Calculated properties

| Formula | Space group | Theory | Result |
|---|---|---|---|
| Li2CaRhF8 | Cmmm | DFT (r2SCAN) | Rh–F nearest-neighbor distance 1.88 Å; Li–F nearest-neighbor distance 1.90 Å; Ca–F nearest-neighbor distance 2.16 Å |
| Mg3Ir8B6 | No. 69 | DFT (r2SCAN) | enthalpy of formation -0.5 eV per atom |